1. ordered SnSe0.5S0.5(011) surface (Pmn21): r2SCAN meta-GGA surface energy 0.23 J/m²
2. Cs2PbGe(11-23) surface (R3): r2SCAN meta-GGA surface energy 0.21 J/m²
3. Cs2NiTe2(100) surface (Pbam), no spin: r2SCAN+rVV10 surface energy 0.30 J/m²
4. 3R-MoSe2(0001) surface: r2SCAN+rVV10 surface energy 0.19 J/m²
5. NbTeI(01-12) surface (R3m): r2SCAN+rVV10 surface energy 0.37 J/m²
6. Au2Cd3(100) surface (Cmcm): r2SCAN meta-GGA surface energy 0.72 J/m²
7. MgAlIrS4(121) surface (Imma): r2SCAN meta-GGA surface energy 0.99 J/m²
8. Li5Al10Nb3V2N20(10-3) surface (P21): r2SCAN meta-GGA surface energy 1.72 J/m²
9. LiY2Au6(001) surface (I4/mmm): r2SCAN meta-GGA surface energy 0.87 J/m²
10. Cs4Cd2GeSiTe8(012) surface (Pca21): r2SCAN+rVV10 surface energy 0.29 J/m²
11. GeSiB31As31 (R3m), (12-32) surface: r2SCAN meta-GGA (remark: may be polar) surface energy 1.77 J/m²
12. SrMg2N2(01-11) surface (P-3m1): r2SCAN meta-GGA surface energy 0.84 J/m²
13. ordered Hg0.5Cd0.5Te(10-10) surface (P3m1): r2SCAN meta-GGA surface energy 0.17 J/m²
14. YTiWO5N (Pna21), (001) surface: r2SCAN meta-GGA surface energy 1.27 J/m²
15. Ba2WO5(100) surface (P4mm): r2SCAN meta-GGA (remark: may be polar) surface energy 1.63 J/m²
16. SiCO4(101) surface (I-4): r2SCAN+rVV10 surface energy 1.10 J/m²
17. Tl2GaAlTe4(100) surface (I-42m): r2SCAN+rVV10 surface energy 0.31 J/m²
18. Mo2B(115) surface (Fddd): r2SCAN meta-GGA surface energy 3.24 J/m²
19. Rb2BeSnTe4 (Fddd), (012) surface: r2SCAN+rVV10 surface energy 0.19 J/m²
20. Ni3Rh8 (C2/m), (20-1) surface: r2SCAN meta-GGA surface energy 2.52 J/m²
21. K2ZnSiS4 (Fddd), (001) surface: r2SCAN meta-GGA surface energy 0.08 J/m²
22. ZnBe2N2(101) surface (Cmc21): r2SCAN meta-GGA (remark: may be polar) surface energy 1.21 J/m²
23. B2 MgAg (Pm-3m), (111) surface: r2SCAN meta-GGA surface energy 1.08 J/m²
24. Nb12Ge3Sb(321) surface (Fm-3): r2SCAN meta-GGA surface energy 2.10 J/m²